Computed values

According to SCAN, the (001) surface of ullmannite-type IrSbSe (P213) (12.4 Å film) (remark: doubtful: it includes the strain energy of another functional's geometry) has a surface energy γ of 1.26 J m⁻².
At the DFT (r2SCAN) level, an AlMoSb(100) slab (I4mm) (slab thickness = 6.9 Å) shows an average nearest-neighbour interatomic distance of 2.734 angstrom, a distance between the top and bottom atomic planes of the slab of 5.403 angstrom and a minimum distance between any two atoms of 2.646 angstrom.
At the DFT (PBEsol) level, a neutral missing K atom in TiKS2 (R3m) (cell size N_atoms = 28) shows a density of states N(E) averaged over approximately E_F ± 0.4 eV of 0.611 states/eV per atom.
According to r²SCAN+SOC, a Tl2MgSiTe4(100) slab (I-42m) (slab thickness = 8.3 Å) has a CBM depth below vacuum of 4.68 eV.
At the PET-MAD-S 1.6 (machine-learned potential) level, In2Al2PSb3 (Cm) shows a bulk modulus of 51 GPa.
At the r²SCAN+rVV10 level, a quaternary Heusler SnCoFeTi(110) slab (slab thickness = 8.5 Å) (remark: doubtful) shows a work function Φ of 4.52 eV.
At the DFT (PBEsol) level, Fe incorporated on the Cu sublattice in CuNiRu2 (P4/mmm) (1 of 9 replaced) (remark: doubtful) shows an energy of substitution of -0.50 eV.
According to PBEsol+U, Fe2SrO6 (P-31m) has a cell volume per atom of 12.4 A^3/atom.